DFT results

## zinc-blende SiGe [F-43m], interstitial O, an ordered alloy, charge 0, atom: Ge with 1 O at 1.80 Å and 3 Si at 2.37 Å, 1.8 Å from the defect
r2SCAN ΔSCF results
remark: such values missed their lab check; one k-point can split like atoms by about 0.3 eV
initial-state part of the Ge 2p shift (relative to the perfect crystal): 0.13 eV
final-state (screening) part of the Ge 2p shift (relative to the perfect crystal): 0.24 eV